DFT results

| compound | space group | case | method | remark | result | lab value |
|---|---|---|---|---|---|---|
| 4H-SnS2 | - | - | rev-vdW-DF2 | - | harmonic average of the effective mass of holes over crystal directions 1.061 m_0 | - |
| gamma-PbGe4O9 | - | +1.2% uniaxial deformation along [100] | r²SCAN | doubtful | harmonic average of the effective mass of holes over crystal directions 3.022 m_0 | - |
| C18H15NO2 | P21 | - | optB88-vdW | - | harmonic average of the effective mass of holes over crystal directions 5.230 m_0 | - |
| GeO2 | I4/m | - | r²SCAN | doubtful | harmonic average of the effective mass of holes over crystal directions 7.049 m_0 | - |
| As2 Mg3 | C2/m | - | PBEsol | - | harmonic average of the effective mass of holes over crystal directions 0.224 m_0 | - |
| C26H10F4S4 | P21/c | at p = 1.5 GPa | rev-vdW-DF2 | doubtful: the k-points may have missed a band edge, or a crossing of bands | harmonic average of the effective mass of holes over crystal directions 4.573 m_0 | - |
| open-framework Si (Si24) | - | +1.6% strain along [001], no Poisson relaxation | GLLB-SC | - | harmonic average of the effective mass of holes over crystal directions 0.315 m_0 | unstrained Si (phase not stated): hole mass 0.16 m_e (lowest hole mass) |
| N2 Se2 Sr5 | C2/m | - | LDA | - | harmonic average of the effective mass of holes over crystal directions 1.609 m_0 | - |
| C6H18AlCl3N2 | Pnma | - | rVV10 | doubtful | harmonic average of the effective mass of holes over crystal directions 2.926 m_0 | - |
| PbMg2SeTe2 | P3m1 | at 2 GPa | PBEsol | - | harmonic average of the effective mass of holes over crystal directions 0.983 m_0 | - |
| POF | P21 | +1.2% uniaxial strain along [001] | LDA | doubtful | harmonic average of the effective mass of holes over crystal directions 1.224 m_0 | - |
| In1 O8 P2 Sb1 | C2/m | - | WC | doubtful | harmonic average of the effective mass of holes over crystal directions 2.845 m_0 | - |
| Ge2 Pb1 Te4 Tl2 | C2/m | - | r²SCAN | - | harmonic average of the effective mass of holes over crystal directions 0.335 m_0 | - |
| CsPbInBr5Cl | P1 | at 1.5 GPa | PBEsol+D3 | - | harmonic average of the effective mass of holes over crystal directions 1.383 m_0 | - |
| Bi2 Cd1 S4 | R-3m | -0.75% uniaxial deformation along [1-100] | r2SCAN+D3(BJ) | - | harmonic average of the effective mass of holes over crystal directions 1.440 m_0; strain energy per atom 0.365 meV/atom; σ (uniaxial, tension positive) -0.588 GPa | - |
| SrAl2SnO6 | R32 | - | optB88-vdW | doubtful | harmonic average of the effective mass of holes over crystal directions 2.122 m_0 | - |
| C3 I6 | P-1 | - | HSE06+D3(BJ) | doubtful | harmonic average of the effective mass of holes over crystal directions 1.119 m_0 | - |
| Br5 Cs2 Li2 Na1 | P1 | - | TASK | - | harmonic average of the effective mass of holes over crystal directions 2.729 m_0 | - |
| Ge1 O8 Sn2 Zn2 | C2/m | - | PBEsol | doubtful | harmonic average of the effective mass of holes over crystal directions 3.744 m_0 | - |
| Ga1 Mg1 S1 Sb1 | R3m | - | r²SCAN | - | harmonic average of the effective mass of holes over crystal directions 0.167 m_0 | - |
| C10 Mn2 O10 Zn1 | P-1 | - | r2SCAN+rVV10 | - | harmonic average of the effective mass of holes over crystal directions 4.258 m_0 | - |
| C6H12O6Re2S2 | P-1 | at 2 GPa | TASK | doubtful | harmonic average of the effective mass of holes over crystal directions 3.729 m_0 | - |
| Al4 As4 In1 Sb1 | I-4m2 | (001) biaxial strain, ε = +2.4% | r²SCAN | - | harmonic average of the effective mass of holes over crystal directions 0.216 m_0; strain energy per atom 8.862 meV/atom; average in-plane normal stress (+ tensile, − compressive) 2.300 GPa | - |
| C6NH6Br3 | P21/m | -3% (001) biaxial strain, out-of-plane dimension fixed | rev-vdW-DF2 | doubtful | harmonic average of the effective mass of holes over crystal directions 2.122 m_0 | - |
| C10H6Cl2N2S2 | P-1 | - | optB88-vdW | doubtful | harmonic average of the effective mass of holes over crystal directions 6.340 m_0 | - |
| Mg2 S3 Te1 Zn2 | Cm | - | LDA+U | doubtful | harmonic average of the effective mass of holes over crystal directions 0.448 m_0 | - |
| C6H8B2O4 | P-1 | - | TM | doubtful | harmonic average of the effective mass of holes over crystal directions 1.695 m_0 | - |
| Cs2 I6 Pt1 | Fm-3m | - | r²SCAN | doubtful | harmonic average of the effective mass of holes over crystal directions 0.917 m_0 | - |
| Cs3 Na1 Nb4 O12 | Im-3m | - | r2SCAN+rVV10 | doubtful | harmonic average of the effective mass of holes over crystal directions 1.167 m_0 | - |
| Be1 Cd4 Mg1 Se6 | P3m1 | - | PBEsol | - | harmonic average of the effective mass of holes over crystal directions 0.248 m_0 | - |
| Mg3 S4 Se1 Sr3 Te1 | C2 | - | BEEF-vdW | - | harmonic average of the effective mass of holes over crystal directions 0.714 m_0 | - |
| Cd1 F6 Zr1 | P-31c | - | PBEsol | - | harmonic average of the effective mass of holes over crystal directions 5.385 m_0 | - |